Simulation summary

Zn3Mn4O6F6 in I-43m
functional: PBE+U
average volume per atom: 14.5 Å^3/atom